DFT results

Crystal & Case & Functional & Remark & ¹⁷O C_Q [MHz] & Quadrupolar asymmetry \\
\hline
amorphous ternary oxide containing indium and gallium in a mole ratio of 3 to 1 & O atom (bonded to 4 In at 2.12 to 2.44 Å), pristine, quenched model 4 & r2SCAN & such values missed their lab check; a learned potential made the glass & -2.01 & 0.24 \\